WS2 (P6_3/mmc, #194), uniaxial [11-20] strain of +2.4%, laterally clamped
functional: GFN1-xTB (tight binding)
mean electron effective mass: 0.56 m_e

In2BiSe4 (P4/nnc, #126)
functional: MS2
mean electron effective mass: 0.32 m_e

TiTaCN (R3m), at 4 GPa
functional: LDA
density of states within about 0.2 eV of the Fermi level: 0.316 states/eV per atom
mean Fermi velocity: 7.035 10⁵ m/s

Ga3PAs2 (I-4m2, #119)
functional: PBEsol
calculated band gap: 0.8 eV

TiSiO4 (P2, #3), -0.5% biaxial strain parallel to (001)
functional: PBEsol
remark: doubtful
mean electron effective mass: 5.14 m_e

PtCdPb (P-42m, #111)
functional: SevenNet-l3i5 (machine-learned potential)
bulk modulus: 65 GPa

NbSi2C3 (P3m1)
functional: PBE
calculated band gap: 0.0 eV

ordered In0.5Ga0.5S (P-3m1, #164)
functional: PBE+D3(BJ)
bulk modulus: 32 GPa

YAlO3 (Pm-3m, #221), in the LaAlO3 lattice
functional: PBE
mean distance to the nearest neighbour: 2.064 Å
mean distance from the Y site to its 12 nearest neighbours: 2.696 Å

CuMg (Pm-3m, #221), sheared by +0.75% between the [001] and [110] axes
functional: r2SCAN
density of states within about 0.2 eV of the Fermi level: 0.276 states/eV per atom
mean Fermi velocity: 12.05 10⁵ m/s
energy relative to the unstrained cell: 0.144 meV/atom
shear stress: 0.454 GPa

BiTeI, sheet, -1% biaxial strain in its plane
functional: MACE-MPA-0 (machine-learned potential)
remark: without LO-TO splitting
highest zone-center phonon frequency: 158 cm-1

TaPtSe2Te2 (P2/m)
functional: PBE+D3(BJ)
mean distance from the Ta site to its 6 nearest neighbours: 2.722 Å